Simulation summary

Q: What does PBEsol+D3 give for Sr4CaO5 (I4/m)?
A: The atomic volume is 16 Å3/atom.

Q: What does r2SCAN give for the magnesium zinc sulfide Mg₂Zn₃S₅ (Imm2) (uniaxial [010] strain of +0.5%)?
A: The directionally averaged hole effective mass (harmonic mean) is 0.553 m₀, the strain energy Es is 0.106 meV/atom and the tension-positive uniaxial stress is 0.382 GPa.

Q: What does PBEsol+SOC give for intermetallic Mn₂PtPdNi₂ (P4/mmm)?
A: The near-Fermi-level density of states (DOS, window half-width ≈ 0.2 eV) is 1.027 states/eV per atom, the maximum local spin moment is 3.557 Bohr magnetons and the highest atom-resolved orbital moment mL in absolute value is 0.041 Bohr magnetons.

Q: What does PBEsol give for intermetallic Mn₅Rh (Cmmm)?
A: The bulk modulus B0 is 180 GPa.

Q: What does HSE06 give for Tl₂Rb₂TeSe (C2/c) (remark: doubtful: it includes the strain energy of another functional's geometry)?
A: The heat of formation is -0.7 eV per atom.

Q: What does AM05 give for SrAu₂SiS₄ (I222) (remark: doubtful: it includes the strain energy of another functional's geometry)?
A: The heat of formation is -0.8 eV per atom.

Task: estimate the LDA result for cubic PbVO₃ (remark: doubtful: it includes the strain energy of another functional's geometry).
Answer: heat of formation -2.3 eV per atom

Task: estimate the BEEF-vdW result for Ag₉NTe₃ (Pm3̄m).
Answer: bulk modulus B0 53 GPa

Task: estimate the PBEsol result for Si4C3Ge (Pm).
Answer: atomic volume 12 Å3/atom

Task: estimate the MACE-MPA-0 (machine-learned potential) result for CaCePd2As2 (Pmma).
Answer: atomic volume 21 Å3/atom

Task: estimate the r2SCAN+D3(BJ) result for TiTaS2Se2 (C2/m).
Answer: calculated electronic band gap 0.0 eV

Task: estimate the HSE06 result for Mg₂Sn₂P₃As (C2).
Answer: lattice parameter a 13.01 Å, unit-cell parameter b 5.926 Å, cell parameter along the c axis 5.962 Å, volumetric mass density 3.683 g/cm3, mean nearest-neighbor separation 2.534 Å and angle between the a and c axes of the conventional cell 117.1 °

Task: estimate the r2SCAN result for scheelite-type BaMoO4 (I41/a) (+1.5% uniaxial strain along [100]) (remark: doubtful).
Answer: electron effective mass 2.48 m₀

Q: What does GAM give for the strontium cadmium tin germanide Sr₃Cd₂SnGe (C2/m) (remark: doubtful: it includes the strain energy of another functional's geometry)?
A: The total-energy difference E − E(ordered Imm2) is -2.288 meV/atom.

Task: estimate the LDA result for CrPt2In (P4/mmm) (-1.2% biaxial strain in the (001) plane).
Answer: maximum local spin moment 3.311 Bohr magnetons

Q: What does r2SCAN give for Na2TlPTe4 (I-42m)?
A: The heat of formation is -0.5 eV per atom.